| Compound | Case | Method | Remark | ¹⁷O C_Q [MHz] | Quadrupolar asymmetry parameter η_Q |
|---|---|---|---|---|---|
| amorphous InGaZnO4 (cooled at 3 K/ps) | O atom (bonded to 1 In and 2 Ga; 2.92 Å from the defect) at an O vacancy holding two H (charge +2; as one H on metal and a hydroxyl; the missing O was bonded to 1 In, 1 Ga and 1 Zn; nearest metals In at 2.0 Å, Ga at 2.0 Å, Zn at 2.5 Å, Zn at 2.9 Å and Ga at 2.9 Å) | r2SCAN | such values missed their lab check; a learned potential made the glass | 5.02 | 0.58 |